The (001) surface of Cr6Rh5Pt (Immm) (5.6 Å film) was studied in GGA-PBEsol (remark: doubtful), where its electronic DOS in a window of about ±0.2 eV centered on the Fermi energy equals 1.601 states/eV per atom and its degree of spin polarisation around EF equals 1.19 %.
Within HSEsol, Ni3Al(001) surface (Pmmn) (film thickness 4.3 Å) is found to have an electronic DOS in a window of about ±0.2 eV centered on the Fermi energy of 0.626 states/eV per atom.
Within r2SCAN meta-GGA, Ag4Zn5 (I4/mmm) is found to have an electronic DOS in a window of about ±0.2 eV centered on the Fermi energy of 0.234 states/eV per atom.
Within GGA-PBEsol, Ca2Pt2Cd(010) surface (Immm) (film thickness 5.8 Å) is found to have an electronic DOS in a window of about ±0.2 eV centered on the Fermi energy of 0.361 states/eV per atom.
A (100) film of Pt4Ni5 (about 8 Å thick ({110} on the underlying cubic axes), with Fe for the outermost Ni) was studied in HSEsol (remark: doubtful: the cells may be in different spin or electronic states, so their differences needn't come from the stated change), where its electronic DOS in a window of about ±0.2 eV centered on the Fermi energy equals 0.357 states/eV per atom, its degree of spin polarisation around EF equals -26.43 % and its largest atomic spin magnetic moment equals 3.559 μB.
A (10-10) film of Ca3RhIn3Ge2 (about 13 Å thick (on the ordered crystal's own axes)) was studied in optPBE-vdW, where its electronic DOS in a window of about ±0.2 eV centered on the Fermi energy equals 0.664 states/eV per atom.
Within GGA-PBEsol, Ag2In2Sn(101) surface (P4/mbm) (film thickness 7.6 Å) (remark: doubtful) is found to have an electronic DOS in a window of about ±0.2 eV centered on the Fermi energy of 0.382 states/eV per atom.
Within HSE06 hybrid DFT, the (110) surface of TiCoNiZn (F-43m) (4.1 Å film) is found to have an electronic DOS in a window of about ±0.2 eV centered on the Fermi energy of 0.469 states/eV per atom.
ordered BaPd3Ga0.5Al0.5 (R-3) was studied in GGA-PBEsol, where its electronic DOS in a window of about ±0.2 eV centered on the Fermi energy equals 0.278 states/eV per atom, its G_VRH equals 22.06 GPa, its E_VRH equals 60.44 GPa, its elastic constant C11 equals 128.1 GPa, its elastic constant C12 equals 57.92 GPa and its elastic constant C13 equals 53.01 GPa.
Within HSEsol+SOC, VAu (P21/m) is found to have an electronic DOS in a window of about ±0.2 eV centered on the Fermi energy of 0.595 states/eV per atom and a mean magnitude of the group velocity on the Fermi surface of 4.644 10⁵ m/s.
Hf2CuGa(110) surface (Fm-3m) (film thickness 6.9 Å) was studied in HSE06 hybrid DFT, where its electronic DOS in a window of about ±0.2 eV centered on the Fermi energy equals 0.657 states/eV per atom.
HT-TiPtGe(001) surface (film thickness 3.7 Å) was studied in GGA-PBEsol, where its electronic DOS in a window of about ±0.2 eV centered on the Fermi energy equals 1.182 states/eV per atom.